First-principles data

We ran LAK on r2SCAN geometries on Ce:MgZnO2 (Pmc2₁) at [Ce] = 6.6×10²⁰ cm⁻³, i.e. 3.12% of the Mg sites (ordered alloy, periodically repeated neutral dopants, lattice constants fixed at the undoped r2SCAN values, no SOC) (remark: not checked against measurements) and found that its Ce contribution to the conduction band minimum is 2.5 % and its difference in conduction band edge energy between spin channels (minority minus majority) is 0.012 eV.